Calculated properties

Zn4HgSe3Te2 (space group R3m) by Stillinger-Weber (force field) -> bulk elastic modulus 68 GPa
Cu10NiCo (space group C2/m) by r2SCAN -> density of states within about 0.4 eV of the Fermi energy 0.412 states/eV per atom, degree of spin polarisation around E_F -12.70 %, highest phonon frequency at q = 0 for the cell used in the calculation 268.2 cm-1, largest on-site spin moment 1.901 μB, E_mix (ref. NiCu5 and CoCu5, both C2/m) -1.196 meV/atom